Q: What does RPBE//rev-vdW-DF2 give for the reaction ScCp2Cl* + H* → ScCpCl* + CpH* on Al/Sc-terminated Al3Sc(111) (remark: this method puts whole depositions too far uphill)?
A: The energy change of the surface reaction, each species adsorbed on its own is 0.28 eV.

Task: estimate the RPBE//rev-vdW-DF2 result for the reaction MoO(acac)2(OH)* → MoO2(acac)2* + H* on Mo(110) (acac: acetylacetonate) (remark: this method puts whole depositions too far uphill).
Answer: energy change of the surface reaction, each species adsorbed on its own -1.15 eV

Q: What does RPBE//rev-vdW-DF2 give for the loss of one O atom from adsorbed CCCH2O to the Cu(111) surface, leaving CH2CC* and O* (remark: not checked against measurements)?
A: The energy change of the surface reaction, each species adsorbed on its own is 0.28 eV.

Task: estimate the optB88-vdW//rev-vdW-DF2 result for HCOOH* → CHOH* + O* on ethylbenzene-precovered Ru(0001) (1.3 molecules/nm²) (1.59 nm² cell, PhEt: ethylbenzene) (remark: not checked against measurements; an adsorbed state may be short-lived).
Answer: energy change of the surface reaction, each species adsorbed on its own -0.49 eV

Q: What does rev-vdW-DF2 give for the dissociation of adsorbed AlFI into adsorbed AlI and F on the Al/Ni-terminated NiAl(110) surface (remark: this method puts whole depositions too far uphill)?
A: The energy change of the surface reaction, each species adsorbed on its own is 0.75 eV.

Task: estimate the r2SCAN+rVV10//rev-vdW-DF2 result for the reaction H2* → 2 H* on Co/Si-terminated CoSi(100) (remark: not checked against measurements; the slab's lower magnetic state isn't used).
Answer: energy change of the surface reaction, each species adsorbed on its own 0.26 eV

Q: What does rev-vdW-DF2 give for the reaction Ir(C2H4)2(acac)* + O* → Ir(CH3C(O)CC(CH3)O)(C2H4)2* + OH* on Ir(111) (acac: acetylacetonate) (remark: this method puts whole depositions too far uphill)?
A: The energy change of the surface reaction, each species adsorbed on its own is -0.19 eV.

Task: estimate the r2SCAN+rVV10 result for the etch step SOCl2(g) → Cl (on 1 Si) + SOCl (on 1 N), with the surface's N-Si parted (SOCl2 breaking its S-Cl bond) on β-Si3N4(10-10) surface without terminating groups (1.32 nm² cell) (remark: not checked against measurements).
Answer: reaction energy from separated reactants to product -4.11 eV

Q: What does RPBE//rev-vdW-DF2 give for the reaction CH2C(CH2)OH* → CH2C(CH)OH* + H* on Ni(111) (remark: not checked against measurements)?
A: The energy change of the surface reaction, each species adsorbed on its own is -0.07 eV.

Q: What does HSE06-D3(BJ)//r2SCAN+rVV10 give for the reaction Ru(tmm)(CO)3 → Ru(tmm)(CO)2* + CO (Ru(tmm)(CO)3 = tricarbonyl(trimethylenemethane)ruthenium) at a full inhibitor layer of pyridine (bound by pyridine + H* → C5H6N*; 1.4 per nm²) on a-TiO2 (4.1 OH/nm²) (1.46 nm² cell) (remark: not checked against measurements; one patch of a glass that a learned potential made; the reference layer relaxed to a lower form)?
A: The reaction energy from the separated reactants to the adsorbed products is 0.24 eV.

Q: What does r2SCAN+rVV10//rev-vdW-DF2 give for the reaction Sc(Cp)* + H* → Sc* + CpH* on Sc/Si-terminated ScSi(010) (axes c < a < b) (remark: this method puts whole depositions too far uphill; the program warned about an electronic state)?
A: The energy change of the surface reaction, each species adsorbed on its own is 2.08 eV.

Task: estimate the ωB97M-V//r2SCAN+rVV10 result for the reaction O-H* + Hf(NMe2)4 → O-Hf(NMe2)3* + HNMe2 (Hf(NMe2)4 = tetrakis(dimethylamido)hafnium) at a full inhibitor layer of methanesulfonic acid (bound by MeSO3H + OH* → CH3SO3* + H2O; 4.2 per nm²), less one molecule per cell, on a-HfO2 (6.7 OH/nm²) (1.19 nm² cell) (remark: not checked against measurements; one patch of a glass that a learned potential made; the reference layer relaxed to a lower form; the separated products may be too high).
Answer: net reaction energy with reactants and products at infinite separation -1.04 eV

Task: estimate the ωB97M-V//r2SCAN+rVV10 result for the reaction C2H4(g) → C2H4* (addition to dangling bonds; one C atom bonds to each site) at two neighbouring rebonded atoms at a step's foot (bare Si and bare Si) on otherwise H-covered Si(001)-2×1 with rebonded SB steps (4.73 nm² cell) (remark: not checked against measurements).
Answer: reaction energy relative to the separated reactants -2.93 eV

Task: estimate the rev-vdW-DF2 result for the reaction W(CH3C(CH2)(CH3)N)* → W* + CH3C(CH2)(CH3)N* on Si-terminated tetragonal WSi2(112) (remark: this method puts whole depositions too far uphill).
Answer: energy change of the surface reaction, each species adsorbed on its own 0.52 eV

Task: estimate the optB88-vdW//r2SCAN+rVV10 result for the reaction Ru(EtCp)2 → C14H17Ru* + H* (by C-H scission, and then H2O leaves to the gas; Ru(EtCp)2 = bis(ethylcyclopentadienyl)ruthenium) at a full inhibitor layer of acetylacetone (enol) (bound by Hacac + OH* → C5H7O2* + H2O; 2.8 per nm²) on wurtzite CoO(0001) with 5.7 bridging OH per nm² (a model of native cobalt oxide) (1.40 nm² cell) (remark: not checked against measurements; other bonds change too; this method nearly closes the oxide's gap).
Answer: reaction energy from the separated reactants to the adsorbed products 1.14 eV and net reaction energy with reactants and products at infinite separation 1.96 eV

Task: estimate the rev-vdW-DF2 result for MoF4* decomposition to MoF3* + F* over Mo/N-terminated β-Mo2N(001) (remark: this method puts whole depositions too far uphill).
Answer: energy change of the surface reaction, each species adsorbed on its own 0.27 eV